DFT results

When SnPdAgAu [#40] is calculated with DFT-PBEsol, the reflectivity at 589 nm is 58.38 %, the RI at 589 nm is 2.431, the extinction coefficient κ (λ = 589 nm) is 3.405 and the extinction coefficient κ (λ = 193 nm) is 1.843.